Simulation summary

| Formula | Symmetry | Case | Method | Remark | Result |
|---|---|---|---|---|---|
| bare C54-TiSi2(001) | - | Co atom (in C5H5Co; bonded to 5 C, and to 2 Si and 2 Ti of the surface) of reacted CoCp(CO)2 (split into C5H5Co (on Si and Ti), CO (on Ti) and CO (on Si and Ti)), coverage 0.64 per nm² | r2SCAN ΔSCF on r2SCAN+rVV10 geometries | not checked against measurements; the thin slab distorts; the surface is metastable, as it has a lower form; other products may be lower; less sure for a transition metal in a compound | core-level Co 2p3/2 binding-energy shift (relative to Co bonded to 7 C in gaseous CoCp(CO)2, after adding the adsorbate-free surface's work function) -4.17 eV; initial-state part of the Co 2p3/2 shift (relative to Co bonded to 7 C in gaseous CoCp(CO)2, after adding the adsorbate-free surface's work function) -1.07 eV; final-state (screening) part of the Co 2p3/2 shift (relative to Co bonded to 7 C in gaseous CoCp(CO)2, after adding the adsorbate-free surface's work function) -3.10 eV |
| BHN(CH$_3$)$_2$ adsorbed on the Mo(110) surface | - | - | rev-vdW-DF2 | this method missed its lab check | formation energy referenced to gas-phase BH$_3$, NH$_3$, CH$_4$ and H$_2$ -1.57 eV |
| Si(100)-(2×1) with one Cl on each dimer atom and adsorbed ZrCl$_4$ | - | undissociated, 0.85 molecules/nm² | r2SCAN+rVV10 | - | Bader charge on the adsorbate (net, positive for electron loss) 0.00 e; VL shift upon adsorption 0.14 eV |
| bare TiN(100) | - | reaction Mo(cht)(CO)3 → Mo(cht)(CO)2* + CO* (Mo(cht)(CO)3 = tricarbonyl(cycloheptatriene)molybdenum) at a full inhibitor layer of butanethiol (bound by BuSH → C4H9S* + ½ H2; 5.6 per nm²), less one molecule per cell,, 1.78 nm² cell, gas at 10 Pa | transition-state theory on rev-vdW-DF2//r2SCAN+rVV10 | not checked against measurements; from a constrained structure, not a true saddle; the final products' energy is unknown; the reference layer relaxed to a lower form; with estimated vibrations | log10 of the net rate per site in s⁻¹ at 150 °C, ignoring competing reactions -51.0; log10 of the net rate per site in s⁻¹ at 250 °C, ignoring competing reactions -41.9; log10 of the net rate per site in s⁻¹ at 350 °C, ignoring competing reactions -35.6 |
| AlH$_2$I(ads) → AlH$_2$(ads) + I(ads) on IrAl(110) with mixed Al/Ir termination | - | - | RPBE//rev-vdW-DF2 | this method puts whole depositions too far uphill; a bond is so stretched that an adsorbate may be little more than its pieces | ΔE of reaction with adsorbates at infinite separation 0.27 eV |
| the reaction AlH(CH3)2Br* → AlH(CH3)Br* + CH3* on Al-terminated Al3Ti(110) | - | - | rev-vdW-DF2 | this method puts whole depositions too far uphill | ΔE of reaction with adsorbates at infinite separation -0.06 eV |
| dissociative electron attachment to gas-phase Si(CF$_3$)Cl forming CF$_3$⁻ and SiCl | - | - | r2SCAN-D4//ωB97X-D3(BJ) | not checked against measurements | thermodynamic threshold (T = 0 K) 1.17 eV |
| rutile SnO2 | P42/mnm | vacancy of Sn next to interstitial H, charge -2, spin 1/2, about C1 symmetry, nucleus: Sn with 6 O at 1.94 to 2.13 Å, 2.1 Å from the atom with the most spin | hybrid DFT (HSE06) | the isotropic part lacks core polarization | Fermi contact term of the ¹¹⁹Sn hyperfine interaction 156 MHz; anisotropic ¹¹⁹Sn hyperfine coupling constant b (A∥ = a + 2b) 6.14 MHz |
| amorphous InGaZnO$_4$ quenched at 270 K/ps | - | O atom (of a hydroxyl; neighbours Zn at 2.03 Å (which has 4 O), In at 2.21 Å (6 O), In at 2.62 Å (6 O); H at 0.978 Å; 0.98 Å from the defect) at an O vacancy holding two H (charge +2; as one H on metal and a hydroxyl; the missing O was bonded to 1 In, 1 Ga and 2 Zn; nearest metals Ga at 1.8 Å, Zn at 2.1 Å, In at 2.3 Å, Zn at 2.5 Å and Zn at 3.3 Å) | HSE06 ΔSCF on r2SCAN geometries | a learned potential made the glass; without the cell's charged background, about 0.2 eV higher per unit of positive charge | core-electron binding energy shift ΔCEBE of O 1s from the O mean in the defect-free film 0.80 eV |
| PH3 adsorbed on Al-terminated RuAl(100) | - | - | rev-vdW-DF2 | - | ΔZPE of adsorption -0.01 eV; Bader charge on the adsorbate (net) -1.45 e; work-function difference between the surface with and without the adsorbate, one adsorbate per 1.07 nm² 0.33 eV; highest harmonic wavenumber of the adsorbate 1875 1/cm |
| monoclinic ZrO$_2$ | - | oxygen-oxygen pair (O$_{i}$–O$_{i}$), charge state +2 | DFT (r2SCAN) | such values missed their lab check | O 1s initial-state CLS (binding-energy scale, perfect-crystal reference) of one atom at a distance of 0.5 Å from the defect centre 3.44 eV; initial-state O 1s core-level binding-energy shift relative to the perfect crystal (single atom 1.9 Å from the defect center, lower value of the 2 inequivalent sites at that distance) 2.34 eV; O 1s BE shift vs. defect-free bulk in the initial-state approximation (single atom 1.9 Å from the defect centre, higher-valued of 2 environments at this distance) 5.81 eV; O 1s initial-state CLS (binding-energy scale, perfect-crystal reference) of one atom at a distance of 2.6 Å from the defect centre 0.33 eV; O 1s initial-state CLS (binding-energy scale, perfect-crystal reference) of one atom at a distance of 2.7 Å from the defect centre 3.52 eV; initial-state O 1s core-level binding-energy shift relative to the perfect crystal (single atom 2.9 Å from the defect center, lower value of the 2 inequivalent sites at that distance) 0.59 eV |
| gas-phase dissociative attachment (e + Y(SiH$_3$)$_3$ → SiH$_3$ + Y(SiH$_3$)$_2$⁻) | - | - | CCSD(T)//ωB97X-D3(BJ) | not checked against measurements | thermodynamic threshold (T = 0 K) 0.80 eV |